Q: What does ωB97M-V//ωB97X-D3(BJ) give for the dissociation of RuH(CO)₄ into Ru(CO)₄ and H in the gas phase (remark: not checked against measurements)?
A: The bond dissociation energy at 0 K is 2.43 eV.

Task: estimate the ωB97M-V//ωB97X-D3(BJ) result for the gas-phase dissociation Rh(EtCp) → Rh + EtCp (remark: not checked against measurements; a ground state's spin is unsure; an atom's spin-orbit lowering may be too small).
Answer: bond dissociation energy at 0 K 3.22 eV

Task: estimate the PBE0-D3(BJ)//ωB97X-D3(BJ) result for the gas-phase dissociation NbCl5(NH3) → NbCl4(NH3) + Cl (remark: not checked against measurements).
Answer: bond dissociation energy at 0 K 2.96 eV

Task: estimate the B2GP-PLYP-D3(BJ)//ωB97X-D3(BJ) result for the dissociation of SnHI into SnH and I in the gas phase (remark: not checked against measurements).
Answer: bond dissociation energy at 0 K 2.75 eV

Q: What does ωB97M-V//ωB97X-D3(BJ) give for the dissociation of SiF₂I₂ into SiFI₂ and F in the gas phase (remark: not checked against measurements)?
A: The bond dissociation energy at 0 K is 6.47 eV.

Task: estimate the ωB97M-V//ωB97X-D3(BJ) result for the gas-phase dissociation n-C3F7OCF=CF2 → n-C3F7 + CF2CFO (parent molecule: perfluoro(propyl vinyl ether)) (remark: not checked against measurements).
Answer: bond dissociation energy at 0 K 2.17 eV

Task: estimate the r²SCAN-D4//ωB97X-D3(BJ) result for the gas-phase dissociation 1,4-C6H4(NH2)2 → C6H7N2 (SMILES [NH]c1ccc(N)cc1) + H (parent molecule: 1,4-diaminobenzene) (remark: not checked against measurements).
Answer: bond dissociation energy at 0 K 3.44 eV

Task: estimate the B2GP-PLYP-D3(BJ)//ωB97X-D3(BJ) result for the gas-phase dissociation GeMe3(tBu) → GeMe3 + tBu (remark: not checked against measurements).
Answer: bond dissociation energy at 0 K 3.11 eV

Q: What does PBE0-D3(BJ)//ωB97X-D3(BJ) give for the gas-phase dissociation SnMe3(SMe) → SnMe3 + SMe (remark: not checked against measurements)?
A: The bond dissociation energy at 0 K is 3.03 eV.

Q: What does CCSD(T)//ωB97X-D3(BJ) give for the dissociation of TaO(NH₂) into Ta(NH₂) and O in the gas phase (remark: not checked against measurements)?
A: The bond dissociation energy at 0 K is 8.13 eV.

Task: estimate the ωB97M-V//ωB97X-D3(BJ) result for the dissociation of gaseous Mo(C₆H₆)(CO)₂ into Mo(CO)₂ and C₆H₆ (remark: not checked against measurements; a ground state's spin is unsure).
Answer: bond dissociation energy at 0 K 2.96 eV

Q: What does PBE0-D3(BJ)//ωB97X-D3(BJ) give for the dissociation of gaseous ZrCl(OH) into ZrCl and OH (remark: not checked against measurements; a ground state's spin is unsure)?
A: The bond dissociation energy at 0 K is 5.51 eV.